Calculated properties

Task: estimate the r2SCAN result for NaSrCuF6 [P312].
Answer: ΔEf -2.85 eV atom⁻¹

Q: What does r2SCAN give for triclinic Ba₂WN₃ [P1̄]?
A: The ΔEf is -1.06 eV atom⁻¹.